DFT results

A neutral O vacancy (3-fold site) in CdSnWO6 in P42nm (36-atom cell) was studied in r2SCAN, where its calculated widest gap near the Fermi level equals 1.370 eV and its calculated gap between filled and empty levels equals 1.370 eV.
Within TASK, B5N2P2As in I-4m2 is found to have a calculated widest gap near the Fermi level of 0.572 eV and a calculated gap between filled and empty levels of 0.572 eV.
A neutral V_Te center (site 4 of 7) in ordered CdSe0.125Te0.875 in R3m (48 atoms/cell) was studied in HSE06, where its calculated widest gap near the Fermi level equals 1.340 eV and its calculated gap between filled and empty levels equals 1.340 eV.
Within r2SCAN, Cd3Zn2S3Te2 in Cm is found to have a calculated widest gap near the Fermi level of 1.044 eV and a calculated gap between filled and empty levels of 1.044 eV.